C2Hf2Ti (C2/m, #12) by r2SCAN -> shear modulus G 123 GPa, E 298 GPa